DFT results

Task: estimate the r2SCAN+rVV10 result for Se4VZr (C2/m, #12).
Answer: Zr local moment 0.03 Bohr magnetons and V local moment 1.38 Bohr magnetons